DFT results

Calculations on a nearest-neighbor Mg_Al–C_N pair in aluminum nitride (AlN) (charge 0, spin 1, about Cs symmetry, nucleus: N with 3 Al at 1.84 to 1.87 Å and 1 Mg at 1.99 Å, 3.33 Å from the atom with the most spin, mean of 2 alike) with r2SCAN on HSE06 geometries (remark: the ground state is unsure) yield a CQ(¹⁴N) of -0.43 MHz and a local spin population from Voronoi analysis of 0.048 electrons. Calculations on a nearest-neighbor Mg_B–C_B pair in c-boron nitride (charge +1, spin 1/2, about Cs symmetry, nucleus: N with 4 B at 1.55 to 1.57 Å, 2.33 Å from the atom with the most spin) with r2SCAN on HSE06 geometries yield a CQ(¹⁴N) of 0.44 MHz and a local spin population from Voronoi analysis of 0.057 electrons.